| compound | symmetry | system | functional | result |
|---|---|---|---|---|
| CuZnHgBSe4 | I-4 | +1% uniaxial strain along [100], other dimensions held | LC-ωPBE | computed E_g 5.75 eV |
| Al8Ru2Ni3Rh3 | #123 | +1% biaxial strain parallel to (001), zero out-of-plane strain | SevenNet-0 (machine-learned potential) | E(ε) − E(0) 2.763 meV/atom; average in-plane stress (tensile positive) 3.289 GPa |
| AgIn2P | #63 | lattice parameters set to Na2AgP values | HSE06 | computed E_g 0.00 eV |
| Pt2F5 | #15 | - | BEEF-vdW | density of electronic states g(E) within roughly 0.4 eV on either side of the Fermi level 0.583 states/eV per atom |